CsAuF6 (R-3, no. 148), (11-20) surface plane, 8.0 Å slab by HSE06 -> ionization potential 10.4 eV
ordered In0.5Al1.5NP (P3m1, no. 156), (11-20) surface plane, 8.8 Å slab by r²SCAN -> ionization potential 4.9 eV
GaAl2P3 (C222_1, no. 20), (110) surface plane, 10.4 Å slab by mBEEF -> ionization potential 6.0 eV
Si3Ge2Sn (I-4m2, no. 119), (100) surface plane, H-terminated 6.0 Å slab by r²SCAN -> ionization potential 4.6 eV
Cs4RuO4 (I4/m), (001) surface, 8.8 Å film by HSE06 (remark: not the ground state) -> ionization potential 3.0 eV
AlB3N2P2 (Cm), sheet, 1 layer by rev-vdW-DF2 (remark: doubtful) -> ionization potential 5.6 eV
ordered W0.5Mo0.5S2 (Cm, no. 8), 2D slab, 1L by HSE06+D3 -> ionization potential 6.2 eV
ordered Rb0.5K0.5Au (Amm2, no. 38), (010) surface plane, 7.0 Å slab by PBEsol -> ionization potential 2.4 eV